- Rh$_{3}$Cu (R$\bar{3}$m), (11$\bar{2}$0) surface plane, 4.0-Å-thick slab: DFT (r2SCAN) average nearest-neighbor distance 2.493 Å, film thickness (nucleus to nucleus) 2.462 Å, separation of the closest pair of atoms 2.455 Å